DFT results

transition-state theory on rev-vdW-DF2//r2SCAN+rVV10 gives SiH3(NSi2H6) adsorbed on a full inhibitor layer of aniline (bound by aniline → C6H6N* + ½ H2; 5.4 per nm²), less one molecule per cell, on clean (111) facet of Cu (1.48 nm² cell, gas at 10 Pa) (remark: not checked against measurements; with estimated vibrations) a log10 of the fractional coverage of physisorbed or chemisorbed intact molecules in equilibrium with the gas at 250 °C, not counting reactions of -9.7.
transition-state theory on ωB97M-V//r2SCAN+rVV10 predicts that (cyclopentadienyl)tris(dimethylamido)zirconium adsorbed on a full inhibitor layer of (dimethylamino)trimethylsilane (bound by SiMe3(NMe2) + H* → SiC3H9* + C2H7N; 2.5 per nm²), less one molecule per cell, on amorphous HfO2 with 6.7 OH per nm² (1.19 nm² cell, gas at 10 Pa) (remark: not checked against measurements; one patch of a glass that a learned potential made; with estimated vibrations) has a log10 of the fractional coverage of physisorbed or chemisorbed intact molecules in equilibrium with the gas at 250 °C, not counting reactions of -3.5.
transition-state theory on r2SCAN+rVV10 predicts that MoOF4 adsorbed on a full inhibitor layer of acetylacetone (enol) (bound by Hacac + OH* → C5H7O2* + H2O; 3.6 per nm²), less one molecule per cell, on amorphous Al2O3 with 7.2 OH/nm² (1.11 nm² cell, gas at 10 Pa) (remark: not checked against measurements; one patch of a glass that a learned potential made; the slab has a lower form; with estimated vibrations) has a log10 of the fractional coverage of physisorbed or chemisorbed intact molecules in equilibrium with the gas at 400 °C, not counting reactions of -4.4.
transition-state theory on optB88-vdW//r2SCAN+rVV10 gives MoCl5 adsorbed on a full inhibitor layer of (dimethylamino)trimethylsilane (bound by SiMe3(NMe2) + H* → SiC3H9* + C2H7N; 3.4 per nm²) on Si(100)-(2×1):OH,H (one pair per dimer, OH confined to one side of the dimer row) (1.18 nm² cell, gas at 10 Pa) (remark: not checked against measurements; with estimated vibrations) a log10 of the fractional coverage of physisorbed or chemisorbed intact molecules in equilibrium with the gas at 400 °C, not counting reactions of -7.5.